Calculated properties

compound, system, method, remark, E_surf [J m-2]
rock-salt TiN, "(001) surface, t_film = 6.4 Å", LDA (VWN), doubtful: it includes the strain energy of another functional's geometry, 1.8